DFT results

crystal & symmetry & system & method & result & measured \\
\hline
Rb2ScCrF6 & Fm-3m & - & r2SCAN+U & theoretical density 3.85 g/cc & - \\
Y3Au2Ga9 & Immm & - & r²SCAN & theoretical density 8.13 g/cc; energy above the lowest-energy combination of other phases 20 meV atom⁻¹; cohesive energy 3.78 eV atom⁻¹; N(EF) 0.28 per eV per atom & - \\
Ni1 Ti3 & I-42m, No. 121 & - & r²SCAN & theoretical density 5.47 g/cc; energy above the lowest-energy combination of other phases 41 meV atom⁻¹; cohesive energy 4.85 eV atom⁻¹; N(EF) 0.98 per eV per atom & - \\
Ag1 Au2 In1 & Pmmn, No. 59 & - & r²SCAN & theoretical density 13.92 g/cc; energy above the lowest-energy combination of other phases 12 meV atom⁻¹; cohesive energy 3.19 eV atom⁻¹; N(EF) 0.28 per eV per atom & - \\
K12Fe24O41 & P2/m & - & r2SCAN+U & theoretical density 4.22 g/cc; energy above the lowest-energy combination of other phases 44 meV atom⁻¹ & - \\
SrCoF4 & C2/c & - & PBE+U & theoretical density 4.18 g/cc & - \\
Li2Zn(CO3)2 & P-1 & - & r²SCAN & theoretical density 3.21 g/cc; energy above the lowest-energy combination of other phases 15 meV atom⁻¹; cohesive energy 5.16 eV atom⁻¹ & - \\
As1 Cd1 Cs1 & P-6m2, No. 187 & - & r2SCAN+rVV10 & theoretical density 5.18 g/cc; energy above the lowest-energy combination of other phases 42 meV atom⁻¹; cohesive energy 2.25 eV atom⁻¹ & - \\
BaBe2N2 & I4/mcm & - & PBE & theoretical density 4.48 g/cc; energy above the lowest-energy combination of other phases -105 meV atom⁻¹; cohesive energy 4.95 eV atom⁻¹ & - \\
Au3 Na2 Tl1 & R-3m, No. 166 & - & PBE & theoretical density 10.19 g/cc; energy above the lowest-energy combination of other phases 47 meV atom⁻¹; cohesive energy 2.47 eV atom⁻¹; N(EF) 0.36 per eV per atom & - \\
Ag2 Fe1 I4 & I-42m, No. 121 & - & r2SCAN+rVV10 & theoretical density 5.22 g/cc; energy above the lowest-energy combination of other phases 40 meV atom⁻¹; cohesive energy 2.70 eV atom⁻¹ & - \\
Ag1 Ni4 O5 & C2/m, No. 12 & - & r²SCAN & theoretical density 7.27 g/cc; cohesive energy 4.47 eV atom⁻¹ & - \\
La3Ir9Pb2B4 & C2/m & no spin & r²SCAN & theoretical density 14.61 g/cc; cohesive energy 6.51 eV atom⁻¹; N(EF) 0.32 per eV per atom & - \\
Co1 H5 Na1 Sc1 & P4/nmm, No. 129 & - & r²SCAN & theoretical density 2.93 g/cc; cohesive energy 3.13 eV atom⁻¹ & - \\
In1 Na1 Te2 & I-42d, No. 122 & - & PBE & theoretical density 4.11 g/cc; energy above the lowest-energy combination of other phases -20 meV atom⁻¹; cohesive energy 2.65 eV atom⁻¹ & - \\
S3 Ti1 Tl2 & P2_1/m, No. 11 & - & r²SCAN & theoretical density 6.38 g/cc; cohesive energy 3.95 eV atom⁻¹ & - \\
Cs1 O8 P2 Ru1 & C2/m, No. 12 & - & r²SCAN & theoretical density 3.78 g/cc; cohesive energy 5.04 eV atom⁻¹ & - \\
Cs2SnTe3 & C2/m & - & r²SCAN & theoretical density 4.29 g/cc; energy above the lowest-energy combination of other phases -7 meV atom⁻¹; cohesive energy 2.80 eV atom⁻¹ & - \\
C4HNBr3 & P-1, No. 2 & - & r2SCAN+D4 & theoretical density 2.82 g/cc; energy above the lowest-energy combination of other phases 470 meV atom⁻¹ & - \\
As2 Co1 O6 Sn1 & I-42d, No. 122 & - & r2SCAN+U & theoretical density 4.56 g/cc; energy above the lowest-energy combination of other phases 48 meV atom⁻¹ & - \\
Ta2B (ditantalum boride) & I4/mcm, No. 140 & - & PBE & theoretical density 15.02 g/cc; energy above the lowest-energy combination of other phases 32 meV atom⁻¹; cohesive energy 8.04 eV atom⁻¹; N(EF) 0.49 per eV per atom & density = 15.16 g/cm³ (X-ray) \\
ilmenite-type ZnMnO3 & - & - & PBE & theoretical density 5.55 g/cc; energy above the lowest-energy combination of other phases 13 meV atom⁻¹; cohesive energy 4.46 eV atom⁻¹ & - \\
HfMn3Rh4 & P4/mmm & - & r²SCAN & theoretical density 10.58 g/cc; energy above the lowest-energy combination of other phases 8 meV atom⁻¹; cohesive energy 5.38 eV atom⁻¹; N(EF) 0.42 per eV per atom & - \\
spinel Ni3O4 & - & - & r2SCAN+U & theoretical density 5.84 g/cc; energy above the lowest-energy combination of other phases 40 meV atom⁻¹; N(EF) 0.39 per eV per atom & - \\
MgMoTeO6 (magnesium tellurite molybdate) & P2_12_12, No. 18 & - & r²SCAN & theoretical density 4.80 g/cc; energy above the lowest-energy combination of other phases 6 meV atom⁻¹; cohesive energy 4.96 eV atom⁻¹ & - \\
C2N2S & Fmm2 & - & r2SCAN+D4 & theoretical density 1.39 g/cc; energy above the lowest-energy combination of other phases 674 meV atom⁻¹ & - \\
Br2 Eu2 P1 & P-3m1, No. 164 & - & r²SCAN & theoretical density 5.19 g/cc; energy above the lowest-energy combination of other phases 27 meV atom⁻¹; cohesive energy 3.99 eV atom⁻¹; N(EF) 1.11 per eV per atom & - \\
normal spinel magnesium indate & - & - & PBE & theoretical density 5.70 g/cc; energy above the lowest-energy combination of other phases 26 meV atom⁻¹; cohesive energy 4.51 eV atom⁻¹ & - \\
stannite copper cobalt tin selenide & - & - & PBE & theoretical density 5.59 g/cc; energy above the lowest-energy combination of other phases 66 meV atom⁻¹; cohesive energy 3.45 eV atom⁻¹; N(EF) 0.19 per eV per atom & density = 5.6699 g/cm³ (tetragonal, calculated from X-ray cell) \\
B4 Ru1 U1 & Cmmm, No. 65 & - & r²SCAN & theoretical density 10.37 g/cc; energy above the lowest-energy combination of other phases -49 meV atom⁻¹; cohesive energy 6.67 eV atom⁻¹; N(EF) 0.51 per eV per atom & - \\
As4 Ba2 Mn3 & Imm2, No. 44 & - & r²SCAN & theoretical density 5.59 g/cc; energy above the lowest-energy combination of other phases 9 meV atom⁻¹; cohesive energy 3.78 eV atom⁻¹ & - \\
Hf2 O6 Pt1 & P4_2/mnm, No. 136 & - & r²SCAN & theoretical density 9.92 g/cc; energy above the lowest-energy combination of other phases 78 meV atom⁻¹; cohesive energy 6.60 eV atom⁻¹ & - \\